First-principles data

Crystal	Symmetry	Case	Functional	ρ₀λ product along a (constant mean free path approximation) [×10⁻¹⁶ Ω m²]	ρλ along the b axis at constant λ [×10⁻¹⁶ Ω m²]	(ρ₀λ)_c, constant mean free path [×10⁻¹⁶ Ω m²]	Ratio λ/⟨σ⟩ of mean free path to direction-averaged conductivity (constant λ) [×10⁻¹⁶ Ω m²]
BaIn2Ir	Cmcm	r2SCAN-optimized geometry with lattice parameters a < c < b	r2SCAN with spin–orbit coupling	17.0	40.8	21.3	23.0